Task: estimate the transition-state theory on r2SCAN+rVV10 result for the reaction [CH3O3S]* + Ru(EtCp)2 → EtCp* + [CH3O3S]Ru(EtCp) (Ru(EtCp)2 = bis(ethylcyclopentadienyl)ruthenium) at a full inhibitor layer of methanesulfonic acid (bound by MeSO3H + OH* → CH3SO3* + H2O; 0.7 per nm²) on amorphous SiO2 with a methylated surface, used as a model of SiOCH, having 2.8 Si-CH3 and 1.4 OH per square nanometer (1.45 nm² supercell, gas pressure 10 Pa) (remark: not checked against measurements; a higher saddle may lie on the way; from a constrained structure, not a true saddle; one patch of a glass that a learned potential made; the slab may have a lower form; with estimated vibrations).
Answer: base-10 logarithm of the Arrhenius A factor for reaction from the adsorbed precursor state in s⁻¹ at 250 °C 13.2 and decadic logarithm of the rate coefficient in s⁻¹ for reaction out of the adsorbed state at 250 °C -24.7